{"compound": "KAgFe2O4", "space_group": "#164", "method": "r2SCAN+U", "formation energy [eV per atom]": -1.4}